First-principles data

DFT-PBEsol gives the neutral S vacancy in rhombohedral CdHgSSe (R3m) (under -3% of biaxial strain in the (0001) plane (on the ordered crystal's own axes), 28-atom cell, from the pure elements) an E<sub>f</sub> of 1.52 eV.
r2SCAN+D3(BJ) gives the neutral Te vacancy (site 8 of 8) in monoclinic NbW<sub>3</sub>Te<sub>8</sub> (Pm) (24-atom cell, from the pure elements) an E<sub>f</sub> of 2.08 eV.
SevenNet-0+D3(BJ) (machine-learned potential) predicts that the neutral Se vacancy (next to 3 W) in hexagonal WMoSe<sub>4</sub> (P-6m2) (24-atom cell, from the pure elements) has an E<sub>f</sub> of 3.14 eV.
DFT-PBEsol predicts that the neutral Al vacancy (next to 3 As and 1 P) in trigonal Al<sub>3</sub>PAs<sub>2</sub> (P3m1) (24-atom cell, from the pure elements) (remark: doubtful) has an E<sub>f</sub> of 3.90 eV.
AM05 gives the neutral H interstitial in hexagonal Tl<sub>3</sub>ClBr<sub>2</sub> (P-6m2) (under -2.4% of biaxial strain in the (0001) plane (on the ordered crystal's own axes), 24-atom cell, from the pure elements) (remark: doubtful: it includes the strain energy of another functional's geometry) an E<sub>f</sub> of 1.95 eV.
PET-OMat-S (machine-learned potential) predicts that the neutral Ir vacancy in orthorhombic IrPt<sub>7</sub> (Cmmm) (32-atom cell, Pt-rich) has an E<sub>f</sub> of 0.64 eV.
DFT-PBEsol predicts that the neutral N interstitial in rhombohedral PtAu (R-3m) (32-atom cell, Au-rich) has an E<sub>f</sub> of 2.10 eV.
SevenNet-l3i5 (machine-learned potential) gives a neutral S vacancy (site 4 of 4) in KCrP2S7 (C2) (33-atom cell, from the pure elements) an E<sub>f</sub> of 0.91 eV.